Calculated properties

We ran RPBE//rev-vdW-DF2 on the reaction N2H4* → 2 NH2* on Rh(211) precovered with 1.7 (MeCp) per nm² (slab cell with a surface area of 1.78 nm²) (remark: not checked against measurements; the layer has a lower arrangement that the search missed) and found that its surface reaction energy ΔE, each adsorbate in its own cell is -2.23 eV.
We ran RPBE//rev-vdW-DF2 on the reaction SiCl* → Cl* + Si* on Si-terminated NiSi2(111) precovered with 15.6 Si per nm² (1.15 nm² cell) (remark: not checked against measurements; the surface itself rearranges) and found that its surface reaction energy ΔE, each adsorbate in its own cell is 0.23 eV.
We ran rev-vdW-DF2//r2SCAN+rVV10 on the etch step (*Ge)(*GeCl)(*Si)SiCl + H(g) → Si-H-Ge, with the radical bridging the two atoms whose bond has parted (H• breaking the Si-Ge back bond, from the Si side) on Si0.5Ge0.5(100)-(2×1) slab with every dimer atom bonded to a single Cl (1.22 nm² slab cell) (remark: not checked against measurements; one random arrangement of the alloy; the product isn't quite the equation's) and found that its energy of reaction at the most stable site found, referenced to the separated reactants is -1.11 eV.
We ran RPBE//r2SCAN+rVV10 on the etch step *GaCl + *N + HF(g) + H2O(g) → *GaCl-F + *N-H + H2O(g), where F is shared with Ga and Ga (HF splitting its H-F bond over GaCl and N, with H2O as the proton's relay) on GaN(0001) with three Cl for every four top Ga atoms (N site with initial N–Ga bond lengths of 1.93, 1.94, 1.95 and 1.98 Å, cell area 1.05 nm²) (remark: not checked against measurements; other bonds change too; the polar slab has an unscreened field; the product isn't quite the equation's) and found that its ΔE (separated reactants → separated products) is 1.41 eV, its reaction energy from the separated reactants to the adsorbed products, before desorption is 1.24 eV and its desorption energy (E_des) of the gas-phase product is 0.16 eV.